First-principles data

HSE06 + spin-orbit coupling run on BaAs2O6 [P-31m], free holes finished: maximum power factor divided by relaxation time at 300 K = 25 ×10¹⁰ W/(m K² s), maximum power factor divided by relaxation time at 600 K = 30 ×10¹⁰ W/(m K² s), maximum power factor divided by relaxation time at 900 K = 30 ×10¹⁰ W/(m K² s)
r²SCAN + spin-orbit coupling run on La6MgGe2S14 [P3], free holes finished: maximum power factor divided by relaxation time at 300 K = 4.3 ×10¹⁰ W/(m K² s), maximum power factor divided by relaxation time at 600 K = 11 ×10¹⁰ W/(m K² s), maximum power factor divided by relaxation time at 900 K = 15 ×10¹⁰ W/(m K² s)